Computed values

orthorhombic Sc6CuAg5 in Immm by r2SCAN => width of the hyperbolic frequency range 0.00 eV, average interband contribution to Im(ε) in the 800–2500 nm range 16